Calculated properties

CoSeS (Pmn21) was studied in r²SCAN, where its crystallographic density D_x equals 5.92 g cm⁻³, its decomposition energy (negative if stable) equals 22 meV per atom, its cohesive energy per atom equals 3.77 eV per atom and its DOS(E_F) equals 0.28 per eV per atom. Within r²SCAN, Ca12Be17O29 (F-43m) is found to have a crystallographic density D_x of 2.68 g cm⁻³, a decomposition energy (negative if stable) of 21 meV per atom and a cohesive energy per atom of 6.02 eV per atom. Within r²SCAN, TiTaSi (I4/mmm) is found to have a crystallographic density D_x of 9.13 g cm⁻³, a decomposition energy (negative if stable) of 76 meV per atom, a cohesive energy per atom of 6.37 eV per atom and a DOS(E_F) of 0.40 per eV per atom. Within r²SCAN, Cr2IrAl2B2 (Cmmm) is found to have a crystallographic density D_x of 8.42 g cm⁻³, a decomposition energy (negative if stable) of 24 meV per atom, a cohesive energy per atom of 5.40 eV per atom and a DOS(E_F) of 0.27 per eV per atom. Within r²SCAN, magnesium nitride (I4/mmm) is found to have a crystallographic density D_x of 2.02 g cm⁻³ and a cohesive energy per atom of 3.65 eV per atom. When Mg3N2 (Ia-3) is measured, the density is 2.71 g/cm³ (specific gravity) and the cohesive energy is 442.96 kcal/mol (enthalpy of atomisation at 298.15 K). WRu2Zn (Fm-3m) was studied in r²SCAN, where its crystallographic density D_x equals 13.36 g cm⁻³, its decomposition energy (negative if stable) equals -88 meV per atom, its cohesive energy per atom equals 5.68 eV per atom and its DOS(E_F) equals 0.11 per eV per atom. Within r²SCAN, SrIn2P2 (P6_3/mmc) is found to have a crystallographic density D_x of 4.77 g cm⁻³, a decomposition energy (negative if stable) of -72 meV per atom and a cohesive energy per atom of 3.46 eV per atom. Within r²SCAN, Zr2Ni2In (P4/mbm) is found to have a crystallographic density D_x of 8.04 g cm⁻³, a decomposition energy (negative if stable) of -65 meV per atom, a cohesive energy per atom of 5.16 eV per atom and a DOS(E_F) of 0.56 per eV per atom. ScFe4Al8 (I4/mmm) was studied in r²SCAN, where its crystallographic density D_x equals 4.36 g cm⁻³, its decomposition energy (negative if stable) equals -32 meV per atom, its cohesive energy per atom equals 4.33 eV per atom and its DOS(E_F) equals 0.45 per eV per atom. Within r²SCAN+rVV10, potassium tetrathiomolybdate (Pnma) is found to have a crystallographic density D_x of 2.63 g cm⁻³, a decomposition energy (negative if stable) of -34 meV per atom and a cohesive energy per atom of 3.99 eV per atom. Within r²SCAN+U+rVV10, ScVO3 (Ibca) is found to have a crystallographic density D_x of 4.32 g cm⁻³ and a decomposition energy (negative if stable) of 13 meV per atom. Within r²SCAN, Re2Be (I4/mcm) is found to have a crystallographic density D_x of 17.53 g cm⁻³, a decomposition energy (negative if stable) of -94 meV per atom, a cohesive energy per atom of 6.49 eV per atom and a DOS(E_F) of 0.43 per eV per atom. Ti5Si4 (P41212) was studied in r²SCAN, where its crystallographic density D_x equals 4.30 g cm⁻³, its decomposition energy (negative if stable) equals -21 meV per atom, its cohesive energy per atom equals 5.50 eV per atom and its DOS(E_F) equals 0.60 per eV per atom. As measured, Ti5Si4 (P41212) has a density of 4.25 g/cm³ (tetragonal). LuRuGe2 (Pbam) was studied in r²SCAN, where its crystallographic density D_x equals 10.21 g cm⁻³, its decomposition energy (negative if stable) equals -25 meV per atom, its cohesive energy per atom equals 5.27 eV per atom and its DOS(E_F) equals 0.39 per eV per atom. Within r²SCAN, Ti3N2 (R-3c) is found to have a crystallographic density D_x of 5.12 g cm⁻³, a decomposition energy (negative if stable) of 55 meV per atom, a cohesive energy per atom of 6.35 eV per atom and a DOS(E_F) of 0.39 per eV per atom. Ra8Y4CuMo3O24 (I4/mmm) was studied in r²SCAN+U+rVV10, where its crystallographic density D_x equals 7.90 g cm⁻³ and its decomposition energy (negative if stable) equals 18 meV per atom.